thermal ALD of Mo on Mo(110) with Mo(EtCp)2H2 in the first half-cycle and H2O2 in the second, doses: 10 Pa for 2 s then 100 Pa for 10 s, with 5 s purges / a mean-field microkinetic model on optB88-vdW//rev-vdW-DF2 (worse than guessing on published processes) (remark: this model missed its lab check; the precursor already loosens a ligand as it lands; the model has no sink for the precursor's carbon, so any that stays limits growth; saturation is unsure, as dense layers rebuild the surface; self-limited growth, with solid MoO2 favoured) / net per-cycle Mo growth at 400 °C 1.1 atoms/nm²